reaction MoH2Cp2* → MoH2(Cp)* + (Cp)* on Mo(110) precovered with 4.6 H per nm², surface cell area 1.75 nm² | r2SCAN+rVV10//rev-vdW-DF2 (remark: the same calculation in rev-vdW-DF2 missed its lab check on clean surfaces' barriers) | transition-state energy relative to the adsorbed reactant 0.32 eV | Ea,app (from the gas-phase reactant) -4.60 eV
surface reaction Ru(CH2C(CH)CH2)_ads → Ru_ads + CH2C(CH)CH2_ads on Ru(10-11) | rev-vdW-DF2 (remark: this method missed its lab check; the saddle is mainly another motion than the bond's breaking) | transition-state energy relative to the adsorbed reactant 0.84 eV